DFT results

O guest atoms at the symmetric (10-12)[1-210] tilt boundary of hcp Ru, interstitial, 2.92 solute atoms per nm² by DFT-r2SCAN -> minimum O-Ru distance 1.96 Å, Bader charge on the oxygen solute -0.98 e, expansion normal to the boundary relative to the clean boundary 0.23 Å